formula, space group, case, functional, remark, highest zone-center phonon [cm-1]
Ru4Ni5, I4/mmm, -, SevenNet-l3i5 (machine-learned potential), without LO-TO splitting, 250
C5H4F2OS2, C2/c, -, rVV10, without LO-TO splitting, 3090
CdZnTe2, R3m, -3% biaxial strain in the (0001) plane, PET-OMat-S (machine-learned potential), without LO-TO splitting, 170
Ru2O3, Cmcm, -, PET-OMat-S (machine-learned potential), without LO-TO splitting, 604